DFT results

compound & system & functional & result \\
\hline
H/Ge(001)-(2×1), H-covered everywhere but the reaction site & reaction Si2H6(g) → SiH3* + SiH3* (dissociative adsorption; SiH3 goes to the Ge atom and SiH3 to the Si atom) at the two atoms of one dimer (bare Ge and bare Si), in-plane supercell area 2.56 nm² & r2SCAN+rVV10 & length of the new Si-Ge bond in the product 2.37 Å; length of the new Si-Si bond in the product 2.33 Å \\
clean strained Ge(001)-(2×1), ε∥ = −1.5% & reaction SiHCl3(g) → SiHCl2* + Cl* (dissociative adsorption; the two halves go to the two atoms of one dimer) at whichever two nearby dimer atoms give the lowest path (bare Ge and bare Ge), in-plane supercell area 2.48 nm² & r2SCAN+rVV10 & length of the new Si-Ge bond in the product 2.36 Å; length of the new Cl-Ge bond in the product 2.20 Å \\